The (110) face of Ti₃TaIn₂ (P4/mmm) (9.3 Å thick film) was studied in PBEsol, where its specific surface energy equals 1.85 J/m².
The (110) face of Sc₂Hf₂N₃ (C2/m) (9.1 Å thick film) was studied in r2SCAN, where its specific surface energy equals 2.48 J/m².